DFT-r2SCAN predicts that the (111) surface of Pt5B2 (C2/m) has a specific surface energy of 1.22 J m-2.
DFT-PBEsol predicts that Bi2SnLa4 (001) (I-42d) has a specific surface energy of 0.88 J m-2.
DFT-r2SCAN gives Si2TeSe (11-23) (R-3m) (remark: perhaps lowered by a distortion) a specific surface energy of 0.05 J m-2.
DFT-r2SCAN predicts that the (001) surface of SrCu5Al7 (Imm2) has a specific surface energy of 1.27 J m-2.
DFT-r2SCAN gives TiSrTeO6 (2-1-12) (P312) a specific surface energy of 0.91 J m-2.
DFT-r2SCAN predicts that Bi4Sr8H2O (112) (I4/mmm) has a specific surface energy of 0.56 J m-2.
DFT-r2SCAN gives the (120) surface of Cu2CdGeSe2S2 (Pmn21) a specific surface energy of 0.26 J m-2.
DFT-r2SCAN gives inverse Heusler GaCoFe2 (210) a specific surface energy of 2.11 J m-2.
DFT-r2SCAN predicts that the (114) surface of MgHgGe2P4 (I-4) has a specific surface energy of 0.81 J m-2.
r2SCAN+rVV10 predicts that In4HgTe3 (20-1) (C2/m) (remark: perhaps lowered by a distortion) has a specific surface energy of 0.32 J m-2.
r2SCAN+rVV10 gives CaGe (010) (Cmcm) a specific surface energy of 0.65 J m-2.
r2SCAN+rVV10 gives stannite HgCu2GeTe4 (101) (I-42m) a specific surface energy of 0.50 J m-2.
DFT-r2SCAN predicts that Ga7CuSr2 (100) (P4mm) has a specific surface energy of 0.86 J m-2.
DFT-r2SCAN predicts that the (041) surface of Y2Ni2In (Cmmm) (no spin) has a specific surface energy of 1.25 J m-2.
r2SCAN+rVV10 gives Al2Cu2Se3S (20-1) (C2) a specific surface energy of 0.68 J m-2.
DFT-r2SCAN predicts that the (01-1) surface of magnesium disulfate (MgS2O7) (P-1) has a specific surface energy of 0.26 J m-2.